Calculations on HF-covered hexagonal La2O3(0001) (7.5 HF per nm², starting from the bare surface) (periodic surface cell, 1.20 nm² in area) with rev-vdW-DF2//r2SCAN+rVV10 (remark: a rebuilt layer, which a real surface needn't reach) yield a shift of the vacuum level from the unmodified surface (against the potential deep in the slab) of -2.11 eV.

Calculations on interstitial B in NbSi2 (P6222) (under 1 bar each of B2H6 and H2, if no compound forms) with RPBE on rescaled r2SCAN geometries (remark: not checked against measurements) yield a log10 of the solubility in B atoms per host atom (100 °C) of -8.2 and a log10 of the solubility in B atoms per host atom (400 °C) of -2.5.

Calculations on an Ar interstitial in ordered Ga0.75Al0.25P (P-43m, cubic) (ordered alloy) with DFT-HSE06 (remark: the carriers may be the host's own; a lower state may be missing; this method missed its lab check) yield a highest stable charge of 2 e and a lowest stable charge of 0.00 e.

With HSE06 ΔSCF on r2SCAN+rVV10 geometries, we obtain for an O atom (bonded to C, and to Hf of the surface) of intact adsorbed CoCp(CO)2 on bare (001) surface of monoclinic HfO2 (θ = 0.95 nm⁻²) (remark: its lab check passed, but had no case like this; the surface is metastable, as it has a lower form; a bond of the surface opens; less sure, as electrons probably drifted into a level that the hole pulls down) a core-level O 1s binding energy (from the vacuum level of the adsorbate-free surface, calibrated to one measured line) of 537.08 eV and a core-level O 1s binding-energy shift (relative to the substrate's own line) of 1.03 eV.

With HSE06 ΔSCF on r2SCAN+rVV10 geometries, we obtain for a C atom (in C2H5; bonded to 3 H and C) of reacted C2H6 (split into C2H5 (on Si) and H (on N)) on clean β-Si3N4(0001) surface (θ = 0.67 nm⁻²) (remark: its lab check passed, but had no case like this; the surface is metastable, as it has a lower form; other products may be lower) a core-level C 1s binding energy (from the vacuum level of the adsorbate-free surface, calibrated to one measured line) of 289.91 eV.

With LAK on r2SCAN geometries, we obtain for a Zn atom (bonded to 4 O at 1.93 to 2.08 Å) in a-InGaZnO (In:Ga:Zn = 2:3:1) (pristine, quenched model 5) (remark: such values missed their lab check; a learned potential made the glass; the sign means little, as η is near 1) a quadrupole coupling C_Q of ⁶⁷Zn of 17.4 MHz.

Calculations on a Zn atom (bonded to 4 O; 2.89 Å from the defect) at an O vacancy with one H 3.4 Å away (charge -1; as H on metal; the missing O was bonded to 1 In, 1 Ga and 2 Zn; the metals nearest to the vacant site are In at 1.4 Å, In at 2.1 Å, In at 2.1 Å, Zn at 3.0 Å and Ga at 3.4 Å) in amorphous In-Ga-Zn oxide (In:Ga:Zn = 4:2:3) with DFT-r2SCAN (remark: such values missed their lab check; a learned potential made the glass; metals trap two of the electrons, and in HSE06 such forms are almost never as stable as charge +1) yield a quadrupole coupling C_Q of ⁶⁷Zn of 36.9 MHz and a field-gradient asymmetry η of 0.35.

With LAK with a full core hole on r2SCAN geometries, we obtain for an O atom (neighbours Zn at 1.89 Å (which has 4 O), In at 2.11 Å (6 O), In at 2.18 Å (6 O), In at 2.27 Å (6 O)) in indium zinc oxide (amorphous, 2 In per 1 Zn) (sample 7, generated by quenching, no defect introduced, smeared by 1 eV, energy axis anchored to the peak position measured for ZnO) (remark: such values missed their lab check; a learned potential made the glass) an onset of the O K-edge absorption (where the cross-section reaches 0.25 Mb) of 531.95 eV, a centroid of the O K-edge absorption (over 528 to 548 eV) of 538.55 eV, a peak energy of the O K-edge absorption (1st of 3 peaks) of 533.6 eV, a peak energy of the O K-edge absorption (2nd of 3 peaks) of 538.4 eV and a peak energy of the O K-edge absorption (3rd of 3 peaks) of 543.1 eV.

Calculations on an O vacancy near the Si(110)/nitrided SiO2 interface (at a depth of 0.6 Å in amorphous SiO2 from interface 1, 2-fold coordinated by Si) with HISS (remark: one site in one model; shallow levels aren't counted) yield a stable charge across the gap of Si of 0.00 e.

Calculations on the reaction in which aqueous H2O2 retains its O–O bond while splitting the Hf–N bond of a Hf(OH)3-NH2 cluster mimicking an oxidized hafnium nitride surface (microsolvated by 3 extra waters, 1 mol/L etchant, metal binds the entering ligand first) with ωB97M-V/SMD//B3LYP-D4 (remark: this method missed its lab check; includes the metal's uptake of water; the metal may hold too few waters) yield an electronic energy of the third intermediate relative to the separated reactants (with the bond whole and a new group other than water on the metal) of -206.8 kJ/mol, an electronic energy of the fourth transition state relative to the separated reactants (Hf-N breaks) of -153.9 kJ/mol and an electronic energy of the product complex relative to the separated reactants of -188.5 kJ/mol.

With r2SCAN+rVV10//rev-vdW-DF2, we obtain for NH3 on F-precovered Ru(0001) (11.8 F/nm²) (slab area 1.02 × 10⁻¹⁴ cm² per cell) (remark: the same calculation in rev-vdW-DF2 missed its lab check on clean surfaces) an adsorption energy (negative if bound) of -2.21 eV and a change in adsorption energy from the clean surface (positive if weaker) of -0.91 eV.

With DFT-HSE06, we obtain for an O vacancy in amorphous Al-Sn-Zn oxide (Al:Sn:Zn = 1:2:4) (Fermi level at the conduction band minimum, against ½O2) (remark: a learned potential made the glass; not checked against measurements) a standard deviation over sites of the formation energy (charge +2) of 0.76 eV and a standard deviation over sites of the formation energy (charge 0) of 0.38 eV.

Calculations on an ordered monolayer of C6H6O (R-OH → RO* + ½ H2, R = phenyl) on bare Rh(111) (4.02 molecules per nm², 2 per cell) with rev-vdW-DF2 (remark: not checked against measurements) yield a work function of the uncoated surface of 5.45 eV.

Calculations on reacted HBr (split into Br (on In) and H (on O)) on bare bixbyite In2O3(111) (coverage 0.56 per nm²) with r2SCAN on r2SCAN+rVV10 geometries (remark: other products may be lower) yield a shift of the vacuum level by the adsorbate (relative to the adsorbate-free surface) of -0.04 eV.

With vdW-DF2, we obtain for bare TiC(100) with adsorbed ethanol (non-dissociative adsorption, θ = 0.82 nm⁻²) a shortest bond from adsorbate O to surface Ti of 2.32 Å.

With LDA + Kubo-Greenwood on PBEsol geometries, we obtain for randomly placed Ru atoms on Al sites in Al1 Ru1 (Pm-3m, cubic) (orientational average without atomic motion, starting from ferromagnetic order, defects on 24% of aluminum positions or 11.8 out of 100 sites in the crystal) a residual resistivity of one spin channel alone (spin parallel to the starting moments) of 260 μΩ cm and a residual resistivity of one spin channel alone (spin antiparallel to the starting moments) of 260 μΩ cm.

Calculations on Ca diffusing by the vacancy mechanism in B2 Zr1 (P6/mmm, hexagonal) (substitutional on the Zr site, paired with V_Zr) with PBEsol on r2SCAN geometries (remark: not checked against measurements; activation energies built on it missed their lab check) yield a migration barrier (within the (001) plane) of 5.75 eV, a upper bound on the migration barrier (in all three dimensions) of 8.43 eV and a top of the highest hop in which the guest moves (above the lowest guest-vacancy pair) of 3.55 eV.

Calculations on monoclinic P21/c HfO2 co-doped with Sc (9.38%) and V (9.38%) on the cation sublattice (0 GPa, Hf26Sc3V3O64 quasirandom supercell, single configuration) with DFT (LDA) (remark: not checked against measurements) yield a shortest edge of the pseudocubic cell of 5.015 Å, a middle edge of the pseudocubic cell of 5.090 Å and a longest edge of the pseudocubic cell of 5.215 Å.

With rev-vdW-DF2, we obtain for Hf(HCl)Cp(NH) adsorbed on Hf/N-terminated HfN(100) (remark: some starts fell apart, so it may be short-lived) a net Bader charge on the adsorbate of -0.57 e, a work function change on adsorption (one adsorbate per 1.03 nm²) of 0.10 eV and a highest harmonic wavenumber of the adsorbate of 3383 cm-1.

With DFT-r2SCAN, we obtain for the 12 O atoms (those within 4 Å of the defect) at an O vacancy holding one H (charge -1; as H on metal; the missing O was bonded to 3 Ga; nearest metals Ga at 1.5 Å, Ga at 2.0 Å, Zn at 2.7 Å, Ga at 2.8 Å and Zn at 3.4 Å) in gallium zinc oxide (amorphous, 2 Ga per 1 Zn) (remark: not checked against measurements; a learned potential made the glass; metals trap two of the electrons; without the cell's charged background, about 0.2 eV higher per unit of positive charge) a mean initial-state O 1s binding-energy shift (relative to the same atoms without the defect) of -0.14 eV.

With DFT-PBEsol, we obtain for the band of the O-H stretch of weakly hydrogen-bonded OH bonded to three Zn (one mode per cell) at the reacting site after the step O-H* + MoO2Cl2 → O-MoO2Cl* + HCl on hydroxylated wurtzite ZnO(0001) (5.6 bridging OH/nm²) (computational cell 1.1 nm² in area) (remark: such values missed their lab check in r2SCAN+rVV10; the slab has an unscreened polarization field; the product may have lower forms) a harmonic wavenumber of 3661 cm-1.

With r2SCAN+rVV10, we obtain for wurtzite Al0.75Sc0.25N with 8.33% Mg and 8.33% Ti on the cation sublattice (zero stress, single Al28Sc12Ti4Mg4N48 SQS, homogeneous polarization switching via the nonpolar h-BN-like phase) (remark: not checked against measurements) a switching barrier of 55.7 meV per formula unit, an energy of the reversed state relative to the start, with the dopants left in place of 11.2 meV per formula unit and a spontaneous polarization (half the charge switched along c) of 108.4 μC/cm².

With B3LYP-D4/C-PCM, we obtain for TS1 in water for H3PO4, accompanied by H3O⁺, cleaving the Si-N bond of Si(NH2)(OH)2-NHSiH3 (cluster model for silicon nitride) (3 further explicit waters, etchant at 1 mol/L, its parts already together, associative path; at this point: Si-O forms) a Si-N distance (bond to the leaving group) of 1.694 Å, a magnitude of the imaginary frequency of 93 cm-1, a Si-O distance (forming bond) of 2.410 Å and an angle between the forming bond and the bond to the leaving group of 81 degrees.

With rev-vdW-DF2, we obtain for an adlayer of acac on Al-terminated Ni2Al3(10-11) (1.93 nm² cell, acac: acetylacetonate) (remark: not checked against measurements) a mean formation energy per adsorbate (3.6 per nm², against CH4(g), H2O(g) and H2(g)) of 2.72 eV.